HSE06 run on BiCdTeI3 (space group P3m1) finished: computed bandgap energy = 2.0 eV
r2SCAN run on Ba4Ca2YAgHf8O24 (space group Pm) finished: magnetization M = 0.0 μ_B/atom